monoclinic ZrO2, Al_{Zr}-La_{Zr}, charge -1, spin 1/2, about C1 symmetry, nucleus: Zr with 7 O at 2.02 to 2.34 Å, 3.62 Å from the atom with the most spin; DD-PBE0 on HSE06 geometries (remark: this charge is never the stable one; the isotropic part is numerically unsure by about 3 MHz; the isotropic part lacks core polarization); a_iso(⁹¹Zr): 3.53 MHz
monoclinic HfO2, N_{O}-Zr_{Hf}, charge +2, spin 1/2, on the O site with 3 Hf at a mean 2.08 Å, about C1 symmetry, nucleus: Zr with 6 O at 2.04 to 2.28 Å and 1 N at 2.15 Å, part of the defect, 2.15 Å from the atom with the most spin; hybrid DFT (HSE06) (remark: the isotropic part is numerically unsure by about 3 MHz; the isotropic part lacks core polarization); a_iso(⁹¹Zr): 4.13 MHz
sapphire (Al2O3), Zr_{Al}-H_{i}, charge -1, spin 1/2, about C1 symmetry, nucleus: Zr with 1 H at 1.77 Å and 6 O at 2.07 to 2.22 Å, part of the defect and with the most spin; r2SCAN on HSE06 geometries (remark: hardly checked against measurements for such a metal; much of the isotropic part may be the PAW potential's error; the isotropic part is numerically unsure by about 3 MHz; the orbital term is left out, and may be large; the isotropic part lacks core polarization; in a test radical the isotropic part was over 25% off the all-electron value); a_iso(⁹¹Zr): 137 MHz
ZrSiO4 in I41/amd, Al on Si's site, charge +1, spin 1, about C2 symmetry, nucleus: Zr with 8 O at 2.06 to 2.30 Å, 2.22 Å from the atom with the most spin, mean of 2 alike; hybrid DFT (HSE06) (remark: a lower, rearranged state exists; the isotropic part is numerically unsure by about 3 MHz; the isotropic part lacks core polarization); a_iso(⁹¹Zr): 4.18 MHz